| formula | space group | system | functional | lattice thermal conductivity along the a axis within a single 100 nm grain [W/m·K] | b-axis κph within one 100 nm crystallite [W/m·K] | c-axis lattice thermal conductivity of a single 100 nm grain [W/m·K] |
|---|---|---|---|---|---|---|
| orthorhombic Cs2Au2SnS4 | Fddd | T = 300 K | r2SCAN+rVV10 | 1.1 | 0.45 | 0.29 |
| alpha-manganous sulfate | - | T = 600 K | r2SCAN+U | 2.4 | 1.5 | 1.8 |
| monoclinic NiBSe3 | C2/m | T = 300 K | r2SCAN+rVV10 | 18 | 16 | 2.5 |
| triclinic GeAs2O7 | P-1 | T = 600 K | DFT-r2SCAN | 3.7 | 2.6 | 2.3 |
| Ba3Si6O12N2 | P-3 | at 600 K | DFT-r2SCAN | 2.2 | 2.2 | 1.0 |
| trigonal PdPtTeO6 | P-31c | T = 300 K | DFT-r2SCAN | 10 | 10 | 5.0 |
| 6H-Ba3ZnSb2O9 | - | T = 300 K | DFT-r2SCAN | 1.8 | 1.8 | 1.9 |
| rhombohedral BiSiSe3 | R-3 | T = 300 K | r2SCAN+rVV10 | 2.2 | 2.2 | 0.50 |